Task: estimate the ωB97X-D3(BJ) result for the transition state of the gas-phase reaction Mo(MeCp)(CO)(NO) + C6H5OH → MoH(OC6H5)(MeCp)(CO)(NO) (singlet path; second reactant: a molecular model of a phenolic hydroxyl; surface modeled: an oxidised carbon mask, or a resist).
Answer: magnitude of the imaginary vibrational frequency 1349 cm⁻¹, length of the additional C-H bond between the two reactants 1.72 Å, MBO of the extra C–H bond between the two reactants 0.21 and Hirshfeld fragment charge (first reactant) 0.15 e

Task: estimate the ωB97X-D3(BJ) result for the transition state for the gas-phase protolysis reaction SiH(CH$_3$)$_3$ + CH$_3$CH$_2$OH → Si(CH$_3$)$_3$(OCH$_2$CH$_3$) + H$_2$ (along the singlet reaction coordinate).
Answer: magnitude of the imaginary vibrational frequency 884 cm⁻¹, length of the additional Si-H bond between the two reactants 1.98 Å, MBO of the extra Si–H bond between the two reactants 0.16 and Hirshfeld fragment charge (first reactant) -0.12 e